Computed values

compound; symmetry; case; functional; result
Os4HgPb; P-6m2; -; PBEsol; "theoretical density 19.55 g/cm³; average nearest-neighbour interatomic distance 2.581 Å; unit cell dimension a 4.589 Å; lattice parameter c 5.444 Å; Os-site bond distance averaged over the first neighbor shell 2.810 Å"
CoNiRuSi6; Imm2; at 4 GPa; PBE; average volume per atom 13.4 A^3/atom